DFT results

Within HSE06 hybrid DFT, Ca2SeS (space group #122) is found to have a computed bandgap energy of 4.16 eV.

Within HSEsol, Zn3HgSe4 (space group #31) is found to have a computed bandgap energy of 1.61 eV.